Compound & Symmetry & Functional & Remark & net magnetization [μ_B/atom] \\
\hline
barium uranate (BaUO4) & P21/c, #14 & r2SCAN & - & 0.00 \\
Fe2SiO4F2 & C2, #5 & PBE & - & 0.00 \\
potassium ferrite (KFeO2) & R32, #155 & r2SCAN+U & - & 0.00 \\
RbCo3H6 & C2/m, #12 & r2SCAN & the magnetic order is undecided & 0.40 \\
Rb2NiP2 & I4/m & r2SCAN & the magnetic order is undecided & 0.00 \\
Rb2FeI4 & P-1, #2 & r2SCAN+U & - & 0.00 \\
ScNbMoO7 & R3, #146 & r2SCAN & - & 0.00 \\
ThGeTe & I4/mmm, #139 & PBE & - & 0.00 \\
Ti2RuOs3Ge2 & P4/nmm & r2SCAN & - & 0.00 \\
Hf2TiCo4Sn & I4/mmm, #139 & r2SCAN & - & 0.50 \\
ThNiP & I41md, #109 & r2SCAN & - & 0.00 \\
MnF4 & I41md & r2SCAN & - & 0.60 \\
KNbF5 & C2/c, #15 & r2SCAN & the magnetic order is undecided & 0.14 \\
magnesium cyanamide (MgCN2) & P63/mmc, #194 & HSE06 & - & 0.00 \\
lutetium oxysulfide (Lu2O2S) & Pnma, #62 & r2SCAN & - & 0.00 \\
dicalcium manganate (Ca2MnO4) & Cmce, #64 & r2SCAN & - & 0.00 \\